Relaxed structures from a DFT study of Cu on Pt's site at the 1/2⟨110⟩ 60° dislocation in Pt (Fm-3m)

They can include metastable forms and reference structures, such as a clean host or a free molecule. Learned potentials proposed many of the starting structures, and made any amorphous part.

The defect in the dipole's cell (CuPt629), relaxed in PBEsol with the first 423 atoms held:
630
Lattice="42.2779 0 -0.6929 1.1936 27.1104 0.6847 0 0 8.3149" pbc="T T T"
Pt 24.826 0.915 -0.37
Pt 19.886 1.14 -0.294
Pt 26.504 3.087 -0.287
Pt 40.86 10.074 -0.264
Pt 42.398 12.442 -0.335
Pt 14.929 1.365 -0.198
Pt 28.166 5.28 -0.194
Pt 23.306 5.441 -0.23
Pt 25.012 7.633 -0.173
Pt 39.349 7.726 -0.17
Pt 41.211 3.319 -0.053
Pt 33.006 5.25 -0.098
Pt 37.839 5.403 -0.083
Pt 29.799 7.508 -0.136
Pt 34.577 7.553 -0.115
Pt 26.667 9.852 -0.117
Pt 39.685 1.034 0.012
Pt 36.293 3.096 -0.031
Pt 23.578 12.271 -0.046
Pt 20.491 14.74 0.061
Pt 6.497 8.136 0.16
Pt 19.104 19.406 0.208
Pt 20.867 21.591 0.25
Pt 3.283 10.302 0.276
Pt 22.611 23.738 0.27
Pt 1.832 7.935 0.397
Pt 19.376 26.111 0.375
Pt 3.902 3.552 0.641
Pt 0.425 5.613 0.55
Pt 2.385 1.282 0.67
Pt 5.384 5.79 0.67
Pt 7.409 1.505 0.841
Pt 22.359 1.022 1.047
Pt 17.409 1.259 1.143
Pt 24.053 3.176 1.091
Pt 12.444 1.446 1.191
Pt 28.954 3.017 1.151
Pt 19.124 3.394 1.151
Pt 9.064 3.68 1.159
Pt 30.59 5.237 1.244
Pt 25.738 5.352 1.16
Pt 20.866 5.542 1.173
Pt 15.929 5.752 1.247
Pt 27.405 7.556 1.227
Pt 22.625 7.728 1.214
Pt 41.734 7.829 1.162
Pt 33.849 3.011 1.324
Pt 14.135 3.605 1.255
Pt 35.419 5.313 1.308
Pt 40.266 5.507 1.277
Pt 10.762 5.854 1.346
Pt 32.19 7.507 1.269
Pt 36.963 7.631 1.253
Pt 17.899 7.949 1.26
Pt 13.284 8.148 1.343
Pt 24.306 9.941 1.27
Pt 19.616 10.17 1.302
Pt 42.171 1.156 1.377
Pt 38.747 3.204 1.353
Pt 8.763 8.133 1.436
Pt 14.958 10.408 1.369
Pt 21.236 12.392 1.36
Pt 16.558 12.638 1.411
Pt 2.049 26.11 1.411
Pt 7.009 26.345 1.436
Pt 10.299 10.499 1.458
Pt 11.866 12.784 1.473
Pt 18.149 14.861 1.467
Pt 13.451 15.044 1.499
Pt 8.742 15.061 1.545
Pt 19.773 17.083 1.526
Pt 15.062 17.283 1.539
Pt 10.327 17.362 1.539
Pt 7.154 19.589 1.536
Pt 3.893 21.74 1.505
Pt 8.726 21.892 1.52
Pt 5.439 24.047 1.453
Pt 5.625 10.413 1.583
Pt 7.17 12.741 1.56
Pt 4.032 14.919 1.631
Pt 5.595 17.263 1.58
Pt 21.477 19.298 1.577
Pt 2.381 19.417 1.591
Pt 16.719 19.502 1.596
Pt 11.931 19.631 1.558
Pt 13.566 21.857 1.617
Pt 10.327 24.161 1.561
Pt 4.186 8.041 1.68
Pt 0.937 10.184 1.742
Pt 2.468 12.557 1.679
Pt 18.426 21.693 1.653
Pt 20.14 23.853 1.695
Pt 15.229 24.049 1.711
Pt 21.849 25.993 1.715
Pt 11.971 26.372 1.709
Pt 16.908 26.219 1.792
Pt 2.878 5.714 1.933
Pt 1.406 3.435 2.005
Pt 4.893 1.414 2.082
Pt 41.839 25.987 2.124
Pt 6.46 3.672 2.175
Pt 24.826 0.915 2.402
Pt 42.398 12.442 2.437
Pt 19.886 1.14 2.478
Pt 9.943 1.492 2.474
Pt 26.504 3.087 2.484
Pt 21.594 3.28 2.498
Pt 23.306 5.441 2.541
Pt 40.859 10.074 2.507
Pt 14.929 1.365 2.573
Pt 16.637 3.508 2.587
Pt 28.166 5.28 2.577
Pt 18.411 5.65 2.59
Pt 8.079 5.824 2.644
Pt 29.799 7.508 2.636
Pt 25.012 7.633 2.599
Pt 39.349 7.726 2.602
Pt 20.252 7.835 2.617
Pt 36.293 3.096 2.741
Pt 41.211 3.319 2.719
Pt 11.615 3.668 2.662
Pt 33.006 5.25 2.674
Pt 37.839 5.403 2.688
Pt 13.394 5.828 2.683
Pt 34.577 7.553 2.657
Pt 15.576 8.061 2.684
Pt 26.667 9.852 2.654
Pt 21.955 10.049 2.667
Pt 17.285 10.295 2.717
Pt 23.578 12.271 2.726
Pt 39.685 1.034 2.783
Pt 11.017 8.177 2.773
Pt 12.629 10.482 2.798
Pt 18.898 12.518 2.77
Pt 14.214 12.732 2.826
Pt 20.491 14.74 2.833
Pt 2.986 23.939 2.84
Pt 4.534 26.236 2.789
Pt 6.497 8.136 2.932
Pt 7.97 10.47 2.898
Pt 9.519 12.784 2.899
Pt 15.803 14.967 2.87
Pt 11.096 15.078 2.904
Pt 17.423 17.193 2.923
Pt 7.96 17.331 2.938
Pt 12.695 17.344 2.923
Pt 4.767 19.512 2.939
Pt 9.541 19.634 2.925
Pt 1.466 21.637 2.916
Pt 6.312 21.83 2.886
Pt 11.142 21.902 2.95
Pt 7.883 24.131 2.87
Pt 9.486 26.403 2.935
Pt 3.283 10.302 3.048
Pt 4.817 12.664 3.001
Pt 6.387 15.004 2.968
Pt 3.231 17.173 3.01
Pt 19.104 19.406 2.98
Pt 14.325 19.58 2.967
Pt 20.867 21.591 3.021
Pt 15.994 21.783 3.035
Pt 22.611 23.738 3.042
Pt 12.779 24.121 3.044
Pt 1.679 14.814 3.077
Pt 17.681 23.958 3.103
Pt 19.376 26.111 3.147
Pt 1.832 7.935 3.169
Pt 14.443 26.308 3.173
Pt 0.425 5.613 3.322
Pt 2.385 1.282 3.441
Pt 3.902 3.552 3.412
Pt 5.385 5.79 3.442
Pt 7.409 1.505 3.613
Pt 22.359 1.022 3.818
Pt 17.409 1.259 3.915
Pt 28.954 3.017 3.923
Pt 24.053 3.176 3.863
Pt 19.124 3.394 3.923
Pt 9.064 3.68 3.931
Pt 25.738 5.352 3.931
Pt 20.866 5.543 3.944
Pt 41.734 7.829 3.933
Pt 12.444 1.446 3.963
Pt 14.135 3.605 4.027
Pt 30.59 5.237 4.016
Pt 40.266 5.507 4.048
Pt 15.929 5.752 4.018
Pt 32.19 7.507 4.04
Pt 27.405 7.556 3.998
Pt 36.963 7.631 4.025
Pt 22.625 7.728 3.986
Pt 17.9 7.949 4.032
Pt 24.306 9.941 4.042
Pt 42.171 1.156 4.149
Pt 33.849 3.011 4.096
Pt 38.747 3.204 4.125
Pt 35.419 5.313 4.079
Pt 10.763 5.854 4.118
Pt 13.284 8.148 4.114
Pt 19.616 10.17 4.074
Pt 14.958 10.408 4.14
Pt 21.236 12.392 4.132
Pt 8.763 8.133 4.208
Pt 10.299 10.499 4.23
Pt 16.558 12.638 4.183
Pt 11.866 12.784 4.245
Pt 18.149 14.861 4.239
Pt 5.439 24.047 4.225
Pt 2.049 26.11 4.182
Pt 7.009 26.345 4.208
Pt 7.17 12.741 4.331
Pt 13.451 15.044 4.271
Pt 8.742 15.061 4.316
Pt 19.773 17.083 4.298
Pt 15.062 17.283 4.311
Pt 10.327 17.362 4.311
Pt 21.477 19.298 4.349
Pt 7.153 19.589 4.308
Pt 11.931 19.631 4.33
Pt 3.893 21.74 4.277
Pt 8.726 21.892 4.292
Pt 10.327 24.161 4.332
Pt 5.625 10.413 4.355
Pt 2.468 12.557 4.45
Pt 4.032 14.919 4.403
Pt 5.595 17.263 4.352
Pt 2.381 19.417 4.362
Pt 16.719 19.502 4.367
Pt 18.426 21.693 4.425
Pt 13.566 21.857 4.389
Pt 4.186 8.041 4.452
Pt 0.937 10.184 4.514
Pt 20.14 23.853 4.467
Pt 15.229 24.049 4.482
Pt 21.849 25.992 4.487
Pt 11.971 26.372 4.48
Pt 16.908 26.219 4.564
Pt 2.878 5.714 4.705
Pt 1.406 3.435 4.777
Pt 4.894 1.414 4.854
Pt 6.46 3.672 4.947
Pt 41.839 25.987 4.895
Pt 24.826 0.915 5.174
Pt 19.886 1.14 5.25
Pt 9.943 1.492 5.246
Pt 42.398 12.442 5.208
Pt 14.929 1.365 5.345
Pt 26.504 3.087 5.256
Pt 21.594 3.28 5.27
Pt 28.166 5.28 5.349
Pt 23.306 5.441 5.313
Pt 40.859 10.074 5.279
Pt 16.638 3.508 5.359
Pt 11.615 3.668 5.433
Pt 33.006 5.25 5.445
Pt 18.412 5.65 5.362
Pt 8.079 5.824 5.416
Pt 29.799 7.508 5.408
Pt 25.012 7.633 5.37
Pt 34.577 7.553 5.428
Pt 39.349 7.726 5.373
Pt 20.252 7.835 5.389
Pt 26.667 9.852 5.426
Pt 21.955 10.049 5.439
Pt 36.293 3.096 5.513
Pt 41.211 3.319 5.491
Pt 37.839 5.403 5.46
Pt 13.394 5.828 5.455
Pt 15.576 8.061 5.456
Pt 11.017 8.177 5.545
Pt 17.285 10.295 5.489
Pt 23.578 12.271 5.498
Pt 18.898 12.518 5.542
Pt 39.685 1.034 5.555
Pt 12.629 10.482 5.569
Pt 14.214 12.732 5.597
Pt 20.491 14.74 5.604
Pt 15.803 14.967 5.641
Pt 2.986 23.939 5.612
Pt 7.883 24.131 5.642
Pt 4.534 26.236 5.56
Pt 6.497 8.136 5.703
Pt 7.97 10.47 5.67
Pt 9.519 12.784 5.67
Pt 6.387 15.004 5.739
Pt 11.096 15.078 5.675
Pt 17.423 17.193 5.695
Pt 7.96 17.331 5.71
Pt 12.695 17.344 5.695
Pt 4.767 19.512 5.711
Pt 9.541 19.634 5.697
Pt 14.325 19.58 5.739
Pt 1.465 21.637 5.688
Pt 6.312 21.83 5.658
Pt 11.142 21.902 5.722
Pt 9.486 26.403 5.706
Pt 3.283 10.302 5.819
Pt 4.817 12.664 5.772
Pt 1.679 14.814 5.848
Pt 3.231 17.173 5.782
Pt 19.104 19.406 5.751
Pt 20.867 21.591 5.793
Pt 15.994 21.783 5.807
Pt 22.61 23.738 5.813
Pt 12.779 24.121 5.815
Pt 1.832 7.935 5.94
Pt 17.68 23.958 5.875
Pt 19.376 26.111 5.919
Pt 14.443 26.308 5.944
Pt 0.425 5.613 6.093
Pt 2.385 1.282 6.213
Pt 3.902 3.552 6.184
Pt 5.385 5.79 6.213
Pt 7.409 1.505 6.384
Pt 22.359 1.022 6.59
Pt 24.053 3.176 6.634
Pt 17.409 1.259 6.687
Pt 12.444 1.446 6.735
Pt 28.954 3.017 6.695
Pt 19.124 3.394 6.695
Pt 9.064 3.68 6.702
Pt 25.738 5.352 6.703
Pt 20.866 5.543 6.716
Pt 41.734 7.829 6.705
Pt 14.135 3.605 6.798
Pt 30.59 5.237 6.788
Pt 40.266 5.507 6.82
Pt 15.929 5.752 6.79
Pt 32.19 7.507 6.812
Pt 27.405 7.556 6.77
Pt 36.963 7.631 6.797
Pt 22.625 7.728 6.758
Pt 17.9 7.949 6.803
Pt 24.306 9.941 6.814
Pt 19.616 10.17 6.846
Pt 42.171 1.156 6.921
Pt 33.849 3.011 6.867
Pt 38.747 3.204 6.897
Pt 35.419 5.313 6.851
Pt 10.762 5.854 6.889
Pt 13.284 8.148 6.886
Pt 14.958 10.408 6.912
Pt 21.236 12.392 6.904
Pt 8.763 8.133 6.98
Pt 10.299 10.499 7.002
Pt 16.558 12.638 6.954
Pt 11.866 12.784 7.017
Pt 18.149 14.861 7.011
Pt 13.451 15.044 7.042
Pt 3.893 21.74 7.048
Pt 5.439 24.047 6.996
Pt 2.049 26.11 6.954
Pt 7.009 26.345 6.979
Pt 5.625 10.413 7.126
Pt 7.17 12.741 7.103
Pt 8.742 15.061 7.088
Pt 19.773 17.083 7.07
Pt 5.595 17.263 7.123
Pt 15.062 17.283 7.083
Pt 10.327 17.362 7.083
Pt 21.477 19.298 7.12
Pt 2.381 19.417 7.134
Pt 16.719 19.502 7.139
Pt 7.153 19.589 7.08
Pt 11.931 19.631 7.101
Pt 8.726 21.892 7.063
Pt 10.327 24.161 7.104
Pt 4.186 8.041 7.224
Pt 2.468 12.557 7.222
Pt 4.032 14.919 7.174
Pt 18.426 21.693 7.196
Pt 13.566 21.857 7.16
Pt 20.14 23.853 7.239
Pt 0.937 10.184 7.286
Pt 15.229 24.049 7.254
Pt 21.849 25.992 7.259
Pt 16.908 26.219 7.336
Pt 11.971 26.372 7.252
Pt 1.406 3.435 7.549
Pt 2.878 5.714 7.477
Pt 4.893 1.414 7.625
Pt 6.46 3.672 7.718
Pt 41.839 25.987 7.667
Pt 9.943 1.492 8.018
Pt 21.594 3.28 8.042
Pt 16.637 3.508 8.131
Pt 18.411 5.65 8.134
Pt 11.615 3.668 8.205
Pt 8.079 5.824 8.187
Pt 13.393 5.828 8.227
Pt 20.252 7.835 8.16
Pt 15.576 8.061 8.227
Pt 21.955 10.049 8.211
Pt 11.017 8.177 8.317
Pt 17.285 10.295 8.261
Pt 12.629 10.482 8.341
Pt 18.898 12.518 8.314
Pt 4.533 26.236 8.332
Pt 7.97 10.47 8.442
Pt 14.214 12.732 8.369
Pt 9.519 12.784 8.442
Pt 15.803 14.967 8.413
Pt 11.096 15.078 8.447
Pt 6.312 21.83 8.429
Pt 2.986 23.939 8.384
Pt 7.883 24.131 8.414
Pt 4.817 12.664 8.544
Pt 6.387 15.004 8.511
Pt 17.423 17.193 8.467
Pt 7.96 17.331 8.482
Pt 12.695 17.344 8.467
Pt 4.767 19.512 8.483
Pt 9.541 19.634 8.468
Pt 14.325 19.58 8.511
Pt 1.465 21.637 8.46
Pt 11.142 21.902 8.493
Pt 9.485 26.403 8.478
Pt 1.679 14.814 8.62
Pt 3.231 17.173 8.554
Pt 15.994 21.783 8.578
Pt 17.68 23.958 8.647
Pt 12.779 24.121 8.587
Pt 14.443 26.308 8.716
Pt 29.764 0.764 -0.279
Pt 39.256 14.592 -0.26
Pt 36.134 9.883 -0.16
Pt 37.696 12.23 -0.211
Pt 31.406 2.978 -0.137
Pt 31.404 9.781 -0.117
Pt 28.277 12.09 -0.077
Pt 32.987 12.093 -0.123
Pt 29.86 14.35 -0.051
Pt 34.553 14.425 -0.137
Pt 34.724 0.797 -0.014
Pt 25.17 14.498 0.011
Pt 31.441 16.664 -0.033
Cu 32.951 19.01 -0.017
Pt 26.774 16.73 0.053
Pt 22.113 16.963 0.12
Pt 28.463 18.988 0.075
Pt 31.01 21.274 0.075
Pt 23.833 19.185 0.162
Pt 25.816 21.383 0.174
Pt 27.608 23.528 0.165
Pt 29.295 25.687 0.237
Pt 32.683 23.447 0.282
Pt 24.327 25.874 0.277
Pt 34.325 25.635 0.586
Pt 36.345 21.345 0.756
Pt 37.829 23.588 0.781
Pt 42.798 23.824 0.781
Pt 39.348 25.862 0.751
Pt 41.305 21.531 0.868
Pt 27.292 0.826 1.025
Pt 39.89 19.211 1.011
Pt 40.048 12.333 1.115
Pt 41.606 14.703 1.061
Pt 38.439 16.849 1.14
Pt 38.498 9.972 1.181
Pt 35.341 12.146 1.223
Pt 36.905 14.488 1.192
Pt 35.173 19.017 1.208
Pt 32.249 0.737 1.263
Pt 29.035 9.792 1.271
Pt 33.769 9.815 1.254
Pt 30.634 12.064 1.29
Pt 25.925 12.168 1.324
Pt 32.209 14.373 1.295
Pt 33.747 16.705 1.283
Pt 37.2 0.908 1.405
Pt 27.514 14.405 1.368
Pt 22.83 14.615 1.423
Pt 29.104 16.657 1.393
Pt 30.737 18.957 1.4
Pt 24.444 16.84 1.476
Pt 26.159 19.074 1.506
Pt 28.366 21.306 1.504
Pt 30.134 23.464 1.536
Pt 33.667 21.306 1.582
Pt 23.326 21.483 1.603
Pt 25.101 23.625 1.604
Pt 26.808 25.769 1.62
Pt 0.867 17.071 1.681
Pt 31.797 25.642 1.733
Pt 35.283 23.474 2.022
Pt 36.844 25.731 2.111
Pt 40.324 23.708 2.187
Pt 42.27 19.316 2.333
Pt 38.848 21.429 2.257
Pt 40.787 16.963 2.444
Pt 29.764 0.762 2.493
Pt 39.256 14.592 2.512
Pt 37.52 19.107 2.487
Pt 31.406 2.978 2.635
Pt 36.134 9.881 2.611
Pt 32.987 12.084 2.647
Pt 37.695 12.229 2.561
Pt 34.556 14.402 2.637
Pt 36.086 16.744 2.602
Pt 31.404 9.78 2.654
Pt 28.279 12.093 2.694
Pt 29.862 14.356 2.72
Pt 31.428 16.645 2.734
Pt 32.962 18.996 2.717
Pt 34.724 0.798 2.758
Pt 25.17 14.498 2.783
Pt 26.772 16.729 2.824
Pt 30.998 21.271 2.842
Pt 22.113 16.964 2.891
Pt 28.451 18.989 2.851
Pt 23.836 19.185 2.936
Pt 25.812 21.382 2.944
Pt 27.606 23.528 2.934
Pt 29.295 25.687 3.008
Pt 24.327 25.874 3.049
Pt 32.681 23.453 3.054
Pt 34.327 25.637 3.359
Pt 36.336 21.345 3.528
Pt 39.347 25.861 3.524
Pt 41.303 21.532 3.64
Pt 37.826 23.587 3.554
Pt 42.799 23.824 3.553
Pt 27.292 0.826 3.797
Pt 41.606 14.704 3.832
Pt 39.884 19.212 3.78
Pt 40.048 12.332 3.886
Pt 38.434 16.847 3.908
Pt 32.247 0.736 4.035
Pt 29.035 9.794 4.042
Pt 33.769 9.81 4.026
Pt 38.498 9.972 3.953
Pt 35.342 12.135 3.997
Pt 36.906 14.486 3.962
Pt 35.21 19.005 4.022
Pt 30.633 12.064 4.062
Pt 25.926 12.168 4.096
Pt 27.515 14.405 4.14
Pt 32.209 14.36 4.068
Pt 33.751 16.676 4.068
Pt 37.198 0.906 4.177
Pt 22.83 14.615 4.195
Pt 29.098 16.658 4.169
Pt 24.444 16.84 4.248
Pt 30.73 18.952 4.184
Pt 26.167 19.075 4.283
Pt 28.346 21.307 4.276
Pt 30.125 23.461 4.306
Pt 33.641 21.298 4.352
Pt 23.323 21.483 4.374
Pt 25.099 23.624 4.375
Pt 26.807 25.768 4.391
Pt 0.867 17.071 4.453
Pt 31.795 25.638 4.506
Pt 35.265 23.462 4.796
Pt 36.836 25.726 4.884
Pt 38.846 21.429 5.031
Pt 40.321 23.708 4.959
Pt 42.267 19.316 5.101
Pt 40.786 16.963 5.214
Pt 29.762 0.762 5.264
Pt 37.695 12.229 5.333
Pt 39.257 14.592 5.283
Pt 37.535 19.104 5.262
Pt 31.405 2.978 5.406
Pt 31.404 9.78 5.426
Pt 36.134 9.881 5.384
Pt 32.987 12.084 5.421
Pt 34.556 14.403 5.404
Pt 36.091 16.74 5.381
Pt 34.721 0.795 5.53
Pt 28.279 12.093 5.466
Pt 29.863 14.358 5.493
Pt 31.428 16.649 5.511
Pt 25.17 14.498 5.554
Pt 26.774 16.73 5.599
Pt 28.465 18.99 5.625
Pt 32.962 19.004 5.555
Pt 30.965 21.267 5.619
Pt 22.113 16.964 5.663
Pt 23.836 19.184 5.703
Pt 25.806 21.382 5.718
Pt 27.603 23.527 5.708
Pt 32.668 23.44 5.831
Pt 29.292 25.687 5.779
Pt 24.326 25.874 5.821
Pt 34.32 25.631 6.13
Pt 36.329 21.339 6.299
Pt 37.82 23.585 6.325
Pt 42.797 23.824 6.324
Pt 39.344 25.86 6.295
Pt 41.304 21.531 6.411
Pt 27.292 0.826 6.569
Pt 41.606 14.704 6.604
Pt 39.891 19.21 6.555
Pt 38.498 9.972 6.725
Pt 40.048 12.332 6.658
Pt 36.906 14.487 6.734
Pt 38.438 16.848 6.681
Pt 32.247 0.736 6.806
Pt 29.035 9.793 6.813
Pt 33.77 9.815 6.799
Pt 30.634 12.065 6.833
Pt 35.34 12.146 6.771
Pt 32.21 14.374 6.84
Pt 35.202 19.004 6.816
Pt 37.198 0.906 6.948
Pt 25.925 12.168 6.867
Pt 27.514 14.405 6.911
Pt 29.108 16.658 6.944
Pt 33.747 16.706 6.85
Pt 22.83 14.615 6.966
Pt 24.445 16.84 7.02
Pt 30.761 18.961 6.99
Pt 26.161 19.075 7.054
Pt 28.351 21.306 7.051
Pt 33.648 21.269 7.135
Pt 23.324 21.483 7.147
Pt 30.126 23.462 7.08
Pt 25.099 23.625 7.148
Pt 0.867 17.071 7.224
Pt 26.808 25.768 7.163
Pt 31.793 25.64 7.277
Pt 35.265 23.459 7.568
Pt 40.322 23.707 7.729
Pt 36.836 25.725 7.654
Pt 38.849 21.426 7.8
Pt 42.271 19.315 7.875
Pt 40.788 16.962 7.987
Pt 37.528 19.104 8.038
Pt 36.096 16.743 8.152
